Simulation summary

rock-salt magnesium oxide, B_Mg–F_O, charge -1, spin 1/2, about Cs symmetry, nucleus: O with 5 Mg at 1.98 to 2.06 Å, 3.24 Å from the atom with the most spin by HSE06 -> principal component of A(¹⁷O) with the smallest absolute value -7.42 MHz, ¹⁷O principal hyperfine coupling constant (middle by magnitude) -7.46 MHz, ¹⁷O principal hyperfine coupling constant (largest in magnitude) -11.5 MHz, core-polarisation term of the isotropic ¹⁷O HFCC 0.76 MHz
rutile tin dioxide (#136), Y_Sn, charge +1, spin 1, about C2v symmetry, nucleus: O with 2 Sn at 2.16 Å and 1 Y at 2.40 Å, with the most spin, mean of 2 alike by HSE06 -> principal component of A(¹⁷O) with the smallest absolute value 39.3 MHz, ¹⁷O principal hyperfine coupling constant (middle by magnitude) 40.7 MHz, ¹⁷O principal hyperfine coupling constant (largest in magnitude) -156 MHz, core-polarisation term of the isotropic ¹⁷O HFCC 56.0 MHz
α-quartz SiO2 (P3221), Hf on Si's site next to Zr on Si's site, charge +1, spin 1/2, about C1 symmetry, nucleus: O with 1 Si at 1.62 Å and 1 Zr at 1.93 Å, 2.48 Å from the atom with the most spin by HSE06 -> principal component of A(¹⁷O) with the smallest absolute value -7.24 MHz, ¹⁷O principal hyperfine coupling constant (middle by magnitude) -7.75 MHz, ¹⁷O principal hyperfine coupling constant (largest in magnitude) -41.8 MHz, core-polarisation term of the isotropic ¹⁷O HFCC 9.28 MHz
β-gallium oxide, Sn_Ga–Zn_Ga, charge +1, spin 1/2, on the Ga site with 4 O at a mean 1.84 Å and the Ga site with 6 O at a mean 2.00 Å, about Cs symmetry, nucleus: O with 1 Zn at 2.02 Å and 2 Ga at 2.05 Å, with the most spin by HSE06 -> principal component of A(¹⁷O) with the smallest absolute value 77.3 MHz, ¹⁷O principal hyperfine coupling constant (middle by magnitude) 77.9 MHz, ¹⁷O principal hyperfine coupling constant (largest in magnitude) -309 MHz, core-polarisation term of the isotropic ¹⁷O HFCC 110 MHz
HfO2 (Pca21), Y on Hf's site, charge 0, spin 1/2, about C1 symmetry, nucleus: O with 3 Hf at 2.13 to 2.25 Å and 1 O at 2.34 Å, with the most spin by HSE06 (remark: a lower, rearranged state exists; the defect's images may have set the spin's place; the electron may be partly the host's own) -> principal component of A(¹⁷O) with the smallest absolute value 37.2 MHz, ¹⁷O principal hyperfine coupling constant (middle by magnitude) 38.5 MHz, ¹⁷O principal hyperfine coupling constant (largest in magnitude) -237 MHz, core-polarisation term of the isotropic ¹⁷O HFCC 78.6 MHz
hexagonal lanthanum oxide, Hf_La–Y_La, charge 0, spin 1/2, about C1 symmetry, nucleus: O with 1 Y at 2.23 Å and 3 La at 2.34 to 2.59 Å, part of the defect, 4.9 Å from the atom with the most spin by HSE06 -> principal component of A(¹⁷O) with the smallest absolute value -1.94 MHz, ¹⁷O principal hyperfine coupling constant (middle by magnitude) -1.98 MHz, ¹⁷O principal hyperfine coupling constant (largest in magnitude) -2.44 MHz, core-polarisation term of the isotropic ¹⁷O HFCC -0.01 MHz
zircon (ZrSiO4), N_O, charge +3, spin 1, about C1 symmetry, nucleus: O with 1 Si at 1.63 Å and 2 Zr at 2.17 to 2.23 Å, 2.95 Å from the atom with the most spin by HSE06 (remark: this charge is never the stable one; a lower, rearranged state exists) -> principal component of A(¹⁷O) with the smallest absolute value -0.50 MHz, ¹⁷O principal hyperfine coupling constant (middle by magnitude) -0.60 MHz, ¹⁷O principal hyperfine coupling constant (largest in magnitude) -4.78 MHz, core-polarisation term of the isotropic ¹⁷O HFCC 0.93 MHz
θ-Al2O3 (C2/m), Ga on Al's site next to a vacancy of O, charge -1, spin 1/2, on the Al site with 4 O at a mean 1.77 Å and the O site with 3 Al at a mean 1.79 Å, about C1 symmetry, nucleus: O with 4 Al at 1.79 to 2.03 Å, 2.03 Å from the atom with the most spin by HSE06 -> principal component of A(¹⁷O) with the smallest absolute value -58.1 MHz, ¹⁷O principal hyperfine coupling constant (middle by magnitude) -58.3 MHz, ¹⁷O principal hyperfine coupling constant (largest in magnitude) -74.8 MHz, core-polarisation term of the isotropic ¹⁷O HFCC 3.35 MHz
cubic yttrium oxide (#206), Ca_Y–Zr_Y, charge -1, spin 1/2, on the Y site with 6 O at a mean 2.28 Å and the Y site with 6 O at a mean 2.28 Å, about C1 symmetry, nucleus: O with 1 Zr at 2.15 Å and 3 Y at 2.25 to 2.32 Å, 2.15 Å from the atom with the most spin by HSE06 -> principal component of A(¹⁷O) with the smallest absolute value -6.03 MHz, ¹⁷O principal hyperfine coupling constant (middle by magnitude) -6.43 MHz, ¹⁷O principal hyperfine coupling constant (largest in magnitude) -19.8 MHz, core-polarisation term of the isotropic ¹⁷O HFCC 2.53 MHz
HZO (#7), La_Zr–Y_Zr, polar orthorhombic phase, Hf and Zr in alternate (001) planes, charge -1, spin 1/2, about C1 symmetry, nucleus: O with 1 O at 2.12 Å, 2 Hf at 2.18 to 2.26 Å, 1 Zr at 2.21 Å and 1 Y at 2.38 Å, 2.12 Å from the atom with the most spin by HSE06 (remark: this charge is never the stable one) -> principal component of A(¹⁷O) with the smallest absolute value -10.9 MHz, ¹⁷O principal hyperfine coupling constant (middle by magnitude) -11.0 MHz, ¹⁷O principal hyperfine coupling constant (largest in magnitude) -195 MHz, core-polarisation term of the isotropic ¹⁷O HFCC 52.3 MHz
m-zirconia, Tc_Zr, charge -1, spin 1, about C1 symmetry, nucleus: O with 3 Zr at 2.09 to 2.16 Å, 2.71 Å from the atom with the most spin by HSE06 -> principal component of A(¹⁷O) with the smallest absolute value -10.2 MHz, ¹⁷O principal hyperfine coupling constant (middle by magnitude) -10.7 MHz, ¹⁷O principal hyperfine coupling constant (largest in magnitude) -18.3 MHz, core-polarisation term of the isotropic ¹⁷O HFCC 1.87 MHz
zircon-type hafnium silicate, Mn_Hf, charge +2, spin 5/2, about Cs symmetry, nucleus: O with 1 Si at 1.66 Å, 1 Mn at 1.85 Å and 1 Hf at 2.21 Å, 1.85 Å from the atom with the most spin by HSE06 -> principal component of A(¹⁷O) with the smallest absolute value -1.01 MHz, ¹⁷O principal hyperfine coupling constant (middle by magnitude) -4.53 MHz, ¹⁷O principal hyperfine coupling constant (largest in magnitude) 8.68 MHz, core-polarisation term of the isotropic ¹⁷O HFCC -1.82 MHz